Computed values

Task: estimate the WC result for GaYLa₂ in P4/mmm, No. 123 (on the lattice of La2YSn).
Answer: mean Fermi velocity 2.686 10⁵ m/s

Q: What does HSE06 give for NiRhNb in P6₃/mmc, No. 194 (remark: without LO-TO splitting)?
A: The highest zone-center phonon is 265 cm⁻¹.

Q: What does r2SCAN give for PbMg₂SiAs₄ in I4̄, No. 82 (remark: without LO-TO splitting)?
A: The highest zone-center phonon is 377 cm⁻¹.

Q: What does LDA give for HgHfSe₂ in P3m1, No. 156 (remark: doubtful: it includes the strain energy of another functional's geometry)?
A: The formation energy is -0.88 eV per atom.

Q: What does HSE06 give for Mo₅Lu in P4/mmm, No. 123 (-0.5% uniaxial strain along [100])?
A: The volume is 16.8 Å³ per atom.

Q: What does r2SCAN+D3(BJ) give for HgPbSe₂ in P3m1, No. 156 (remark: doubtful: it includes the strain energy of another functional's geometry)?
A: The formation energy is -0.33 eV per atom.

Task: estimate the SCAN result for GaAl₃N₂AsSb in Pmm2, No. 25.
Answer: density of states within about 0.4 eV of the Fermi level 0.155 states/eV per atom

Q: What does PBEsol give for KLuO2 in P63/mmc?
A: The bulk modulus is 93 GPa.

Task: estimate the r2SCAN result for RuCs₂BrCl₅ in I4mm, No. 107 (remark: doubtful: the reference from which the result counts may be unsound).
Answer: energy of mixing from Cs2RuBr6 and Cs2RuCl6 in the Fm-3m structure -2.301 meV/atom

Q: What does M06-SX give for ordered Hg₀.₅Zn₀.₅Te in R3m, No. 160?
A: The computed band gap is 0.94 eV.

Task: estimate the HSE06 result for CaAgAsO₄ in I4̄, No. 82.
Answer: volume 17.8 Å³ per atom

Task: estimate the PET-OMAD-S (machine-learned potential) result for GaCu₂Sc in P4/mmm, No. 123.
Answer: formation energy -0.22 eV per atom

Task: estimate the PBEsol result for BiAlSr₂O₆ in I4/m, No. 87.
Answer: volume 12.5 Å³ per atom

Task: estimate the rigid-ion Morse (force field) result for TiSiO₄ in I4̄, No. 82.
Answer: shear modulus (Hill average) 34.39 GPa, Young's modulus (Hill average) 93.32 GPa, elastic constant C11 132.7 GPa, elastic constant C12 96.51 GPa, elastic constant C44 52.79 GPa and Poisson's ratio (Hill average) 0.357

Q: What does MACE-MPA-0 (machine-learned potential) give for A15 Nb3Sn in Pm-3n?
A: The lowest optical phonon at the zone centre (negative if imaginary) is 79.64 cm⁻¹.

Q: What does HSE06 give for Cs2Ag2HfSe2S2 in C2?
A: The highest zone-centre vibration of the computed cell is 360.7 cm⁻¹ and the energy of mixing from Cs2Ag2HfSe4 and Cs2Ag2HfS4 in the C222 structure is 0.595 meV/atom.

Task: estimate the mBEEF result for ZnK₂SiS₄ in I4̄, No. 82 (remark: doubtful).
Answer: hole mass (harmonic mean over directions) 4.639 m_e

Q: What does PBEsol+DMFT give for KLaTi2O6 in C2/m?
A: The largest lasting moment of a d shell in the paramagnet is 0.000 μB and the largest instantaneous moment of a d shell is 1.202 μB.

Q: What does PBEsol give for Au₈VNb in Cmmm, No. 65?
A: The lowest optical phonon at the zone centre (negative if imaginary) is 46.95 cm⁻¹.

Q: What does r2SCAN give for ZnAuTa₂ in P4/mmm, No. 123?
A: The resistivity from phonons at 300 K (along c) is 28.42 μΩ cm and the electron-phonon coupling constant λ is 0.696.

Q: What does SevenNet-0 (machine-learned potential) give for Ca₂O₅I in C2, No. 5?
A: The bulk modulus is 64 GPa.

Task: estimate the PBEsol result for AlTa in I4₁/amd, No. 141.
Answer: resistivity times mean free path, ρλ (in the basal plane) 14.70 10⁻¹⁶ Ω m² and resistivity times mean free path, ρλ (along c) 7.040 10⁻¹⁶ Ω m²

Task: estimate the PBEsol result for Ga₂S₂Te in I4₁md, No. 109.
Answer: volume 25.2 Å³ per atom

Task: estimate the TM result for Mg2ZnN2 in I4/mmm (+1% uniaxial strain along [100]).
Answer: energy relative to the unstrained cell 0.810 meV/atom and uniaxial stress, positive in tension 2.319 GPa

Task: estimate the HSE06+D3(BJ) result for SnGaSe₃ in P3̄1m, No. 162.
Answer: computed band gap 0.56 eV

Q: What does PBEsol give for RbFrSe₄ in C2/m, No. 12?
A: The density of states within about 0.4 eV of the Fermi level is 0.433 states/eV per atom.

Task: estimate the PBEsol result for SiO₂ in C222₁, No. 20 (+1.5% uniaxial strain along [001]).
Answer: mean electronic relative permittivity 2.209 and long-wavelength refractive index (mean over directions) 1.486
Experimentally, unstrained SiO2 (amorphous) has an electronic permittivity of 2.15 (high-frequency dielectric constant) and a refractive index of 1.46 (infrared).

Q: What does HSE06 give for Zr4N in Cmmm?
A: The density of states within about 0.2 eV of the Fermi level is 0.336 states/eV per atom.

Q: What does HSE06 give for Cu₂W in I4/mmm, No. 139 (on the lattice of TaCu2)?
A: The computed band gap is 0.00 eV.

Task: estimate the PET-OMat-S (machine-learned potential) result for Nb3Mn in Cmmm (remark: without LO-TO splitting).
Answer: highest zone-center phonon 241 cm⁻¹

Q: What does PET-OMAD-S (machine-learned potential) give for GaW₂C in R3m, No. 160 (+2.4% biaxial strain in the (0001) plane, other dimensions held)?
A: The lowest optical phonon at the zone centre (negative if imaginary) is 101.3 cm⁻¹.

Task: estimate the HSE12s result for AlBNP in Pmc2₁, No. 26 (+1% biaxial strain in the (001) plane).
Answer: computed band gap 1.54 eV